First-principles data

- WC-type vanadium nitride: WC (remark: doubtful: it includes the strain energy of another functional's geometry) E_form -1.30 eV per atom; vs expt.: VN (Fm-3m): formation enthalpy -217.2 kJ/mol (298 K)
- Mg10CdPb [P-62m]: PBE E_form -0.04 eV per atom
- rocksalt tin monosulfide: r2SCAN+rVV10 E_form -0.48 eV per atom; vs expt.: SnS (Pnma): formation enthalpy -100 kJ/mol (298 K)
- Hf2Ti2Ni4Si7 [I4/mmm]: PBE E_form -0.72 eV per atom
- Sc2Ge2Te5 [P-3m1], P-3m1 order with 14% unlike pairs: LDA (remark: doubtful: it includes the strain energy of another functional's geometry) E_form -0.68 eV per atom
- Sc2InGaN4 [C2]: PET-OMAD-S (machine-learned potential) E_form -0.99 eV per atom
- thortveitite-type Mn2P2O7 [C2/m]: PBE+U E_form -2.59 eV per atom
- ScTaNi2Ga2 [Pmc21]: PBEsol E_form -0.50 eV per atom
- InGaAl4N6 [P3m1]: SevenNet-0 (machine-learned potential) E_form -0.98 eV per atom
- CuSbF4 [R-3m]: SevenNet-0 (machine-learned potential) E_form -1.71 eV per atom
- Hf2Ti2VN5 [I4/mmm]: PW91 (remark: doubtful: it includes the strain energy of another functional's geometry) E_form -1.79 eV per atom
- ordered Zr0.5Ti0.5Te2 [P-3m1]: r2SCAN (remark: doubtful: it includes the strain energy of another functional's geometry) E_form -0.93 eV per atom
- CdCuO2 [P4/mmm]: revPBE (remark: doubtful: it includes the strain energy of another functional's geometry) E_form -0.46 eV per atom
- ZrTaNb2N4 [P3m1]: LAK (remark: doubtful: it includes the strain energy of another functional's geometry) E_form -1.29 eV per atom
- Ni4NbZrSi4 [Cmmm]: r2SCAN (remark: doubtful: it includes the strain energy of another functional's geometry) E_form -0.72 eV per atom
- SnPtS4 [P-3m1]: PBE+D3(BJ) E_form -0.48 eV per atom